Calculated properties

With PET-OMat-S (machine-learned potential), we obtain for a neutral vacancy on the Al sublattice (VAl) (next to 1 As and 3 Sb) in Al3 As1 P1 Sb1 (space group P3m1, No. 156) (supercell size: 24 atoms, reference: pure elements) a defect formation enthalpy ΔHf of 1.95 eV. With MACE-MPA-0 (machine-learned potential), we obtain for Pd5 Pt1 Si3 (space group Amm2, No. 38) a lowest zone-centre optic mode frequency (negative when imaginary) of 42.83 cm-1. Calculations on the (010) surface plane of ordered Hf₀.₅Ti₀.₅MoC₂ (space group C2/m, No. 12) (4.7 Å slab) with PET-OMAD-S (machine-learned potential) yield a surface energy σ of 3.22 J m-2. Calculations on CsTl3Pb4Br12 (space group Pm) with revPBE (remark: doubtful) yield a directionally averaged hole effective mass (harmonic mean) of 1.929 m₀.